* HfTiNi2Si2 [P21/m]: PBE theoretical density 7.92 g cm⁻³, cohesive energy per atom 5.92 eV per atom, total density of states (TDOS) at E_F 0.15 per eV per atom
* lithium manganese fluoride (Li3MnF5) [Cmc21, no. 36]: PBE magnetic moment per atom 0.00 μB per atom
* rhodium monotelluride [R-3m, no. 166]: r2SCAN+rVV10 magnetic moment per atom 0.00 μB per atom
* cadmium iron fluoride (CdFeF4) [C2/c, no. 15], start: HSE06: spin-polarised G₀W₀@HSE06 E(lowest unoccupied d) − E_CBM (G₀W₀/HSE06) 2.60 eV
* Cs2LaNpO6 [Fm-3m]: HSE06 calculated band gap E_g 2.95 eV
* CsTcO4 [I41/a]: PBE mean atomic volume 22.8 Å^3/atom
* cesium silver palladium chloride (Cs2AgPdCl5) [P4/mmm, no. 123]: HSE06 calculated minimum direct band gap 2.35 eV
* LaAgOSe [R-3m, no. 166]: r2SCAN theoretical density 6.82 g cm⁻³, energy relative to the most stable decomposition products 73 meV atom⁻¹, cohesive energy per atom 5.19 eV per atom
* tungsten trifluoride [Pnma, no. 62]: r2SCAN+U+rVV10 theoretical density 7.09 g cm⁻³, energy relative to the most stable decomposition products 10 meV atom⁻¹
* monosodium phosphoramidate [P63, no. 173]: r2SCAN formation energy per atom -1.53 eV per atom
* vanadium cobalt boride (V2CoB5) [Cmcm, no. 63]: PBE magnetic moment per atom 0.00 μB per atom
* CuZrNb2S6 [P63/mcm], no spin: r2SCAN+rVV10 formation energy per atom -1.24 eV per atom
* calcium manganese cobalt silicide (CaMnCoSi2) [P4/nmm, no. 129]: r2SCAN mean atomic volume 15.9 Å^3/atom
* intermetallic NaScSn [Pnma, no. 62]: r2SCAN G-modulus 16 GPa, Young's modulus of elasticity 42 GPa
* W2MoO2Br11 [P1], transition: Curie: r2SCAN linear response mean-field Curie temperature from linear-response theory 560 K, magnon bandwidth from linear-response theory 121 meV
* Li3PS4 [I-42m]: r2SCAN+rVV10 calculated minimum direct band gap 3.25 eV
* intermetallic CoAl2 [Fd-3m, no. 227]: r2SCAN theoretical density 4.79 g cm⁻³, energy relative to the most stable decomposition products 45 meV atom⁻¹, cohesive energy per atom 4.36 eV per atom, total density of states (TDOS) at E_F 0.50 per eV per atom
* Sc2SiI [P63/mmc, no. 194]: r2SCAN G-modulus 34 GPa, Young's modulus of elasticity 83 GPa
* cesium silver fluoride (Cs2Ag2F9) [C2/m, no. 12]: r2SCAN+rVV10 calculated minimum direct band gap 0.88 eV
* NiF3 [P21/c]: r2SCAN+U maximum magnetic moment on an individual atom 1.05 μB, net magnetization 0.26 T, energetic preference for ferromagnetism over the lowest-lying alternative ordering 20 meV per magnetic atom
* potassium gold oxide (KAuO) [I4/mmm, no. 139]: r2SCAN+rVV10 magnetic moment per atom 0.00 μB per atom
* copper nickel oxide (Cu2NiO3) [Pmmn, no. 59]: r2SCAN magnetic moment per atom 0.00 μB per atom
* tantalum tungsten molybdenum phosphide (TaW2Mo3P2) [I222, no. 23]: r2SCAN theoretical density 12.62 g cm⁻³, energy relative to the most stable decomposition products 77 meV atom⁻¹, cohesive energy per atom 6.30 eV per atom, total density of states (TDOS) at E_F 0.59 per eV per atom
* ordered Sr0.5Ca0.5ZrO3 [P21/m, no. 11]: r2SCAN theoretical density 5.03 g cm⁻³, energy relative to the most stable decomposition products 11 meV atom⁻¹, cohesive energy per atom 6.81 eV per atom
* lanthanum dititanate [I4/mmm, no. 139]: r2SCAN+U formation energy per atom -3.58 eV per atom
* LaFe2P2 [I4/mmm]: r2SCAN maximum magnetic moment on an individual atom 2.34 μB, net magnetization 0.00 T, Fermi-level spin polarization magnitude 0.0 %, energetic preference for ferromagnetism over the lowest-lying alternative ordering -108 meV per magnetic atom
* manganese zinc antimonide (MnZnSb) [R3m, no. 160]: r2SCAN formation energy per atom -0.05 eV per atom
* cesium cadmium arsenide (CsCdAs) [P63/mmc, no. 194], start: HSE06: GW (G₀W₀@HSE06) calculated band gap E_g 0.68 eV
* yttrium copper telluride (YCuTe2) [P63mc, no. 186]: r2SCAN theoretical density 5.98 g cm⁻³, energy relative to the most stable decomposition products 35 meV atom⁻¹, cohesive energy per atom 4.19 eV per atom
* MnFe2SnS6 [P-3m1]: r2SCAN formation energy per atom -0.62 eV per atom
* Mo4TcGeB2 [I4/mcm, no. 140]: r2SCAN formation energy per atom -0.28 eV per atom
* cesium rubidium scandium chloride (Cs2RbScCl6) [P21/c, no. 14]: r2SCAN+rVV10 formation energy per atom -2.47 eV per atom